At the r²SCAN level, a neutral In vacancy defect (VIn) in SrInSn4 (Immm) (cell size N_atoms = 24) shows a mean outward shift of the defect site's first shell of neighbours of -0.060 Å and a largest shift of a host atom of 0.158 Å.